Calculated properties

With DFT (r2SCAN), we obtain for Sc2Mg2C in P-3m1 (remark: the magnetic order is undecided) a largest atom-resolved magnetic moment of 0.12 Bohr magnetons, a magnetisation μ0M of 0.10 T and a magnitude of the spin polarisation P at the Fermi energy of 12 %.
With r2SCAN+rVV10, we obtain for Mn2 Ni1 in I4/mmm a largest atom-resolved magnetic moment of 3.69 Bohr magnetons, a magnetisation μ0M of 0.00 T, a magnitude of the spin polarisation P at the Fermi energy of 0.00 % and an energy change from FM to the most stable non-FM ordering of -141 meV per magnetic atom.